Computed values

the Co-Ni-Pt compound Co₃Ni₄Pt (P4/mmm) was studied in r2SCAN, where its energy of formation equals -0.03 eV per atom.